crystal  symmetry  system  functional  remark  formation energy [eV]
Mg<sub>2</sub>ZrPt<sub>3</sub>  P4/mmm  neutral Pt vacancy (next to 8 Mg and 4 Pt), relative to the pure elements, supercell of 24 atoms  MACE-MPA-0 (machine-learned potential)  -  1.5
Hf4C3Sb  P63/mmc  neutral H interstitial, 48-atom cell, from the pure elements  mBEEF  doubtful: it includes the strain energy of another functional's geometry  0.9
Ta<sub>3</sub>Nb<sub>13</sub>  Amm2  neutral Nb vacancy (site 2 of 7), 32-atom supercell, Ta-rich conditions  r²SCAN  -  2.8
In<sub>5</sub>Al<sub>3</sub>Sb<sub>8</sub>  Cm  neutral In vacancy (site 4 of 5), relative to the pure elements, supercell of 48 atoms  DFT-LDA  doubtful: it includes the strain energy of another functional's geometry  2.4
FeCoAl  P3m1  neutral Fe vacancy (8-fold site), relative to the pure elements, supercell of 36 atoms  HSE  doubtful: it includes the strain energy of another functional's geometry  0.7
Ba<sub>3</sub>Sc<sub>2</sub>Bi<sub>4</sub>  C2/m  neutral Sc antisite on the Bi site (3-fold site), relative to the pure elements, supercell of 27 atoms  GGA-PBEsol  doubtful  3.6
Na2ThF6  P-31m  neutral F vacancy, 27-atom cell, from the pure elements  GGA-PBEsol  doubtful: the cell isn't fully relaxed  6.4
Ru2Rh  P-3m1  neutral Ru-on-Rh antisite, 54-atom cell, Rh-rich  HSE  doubtful: it includes the strain energy of another functional's geometry  -0.1
In<sub>6</sub>AlSb<sub>7</sub>  R3  neutral Sb self-interstitial, relative to the pure elements, supercell of 42 atoms  SOGGA  doubtful: it includes the strain energy of another functional's geometry  2.0
Li<sub>2</sub>CaThTe<sub>4</sub>  P2/m  neutral Li vacancy (site 2 of 2), relative to the pure elements, supercell of 32 atoms  GGA-PBEsol  -  2.6
Ca<sub>3</sub>Ga<sub>4</sub>Al<sub>2</sub>  C2/m  neutral Al antisite on the Ca site (13-fold site), relative to the pure elements, supercell of 27 atoms  SevenNet-0 (machine-learned potential)  -  1.4
Y<sub>8</sub>As<sub>3</sub>PS<sub>3</sub>  R-3m  neutral H at an interstitial site, relative to the pure elements, supercell of 30 atoms  HSE  doubtful: it includes the strain energy of another functional's geometry  -0.6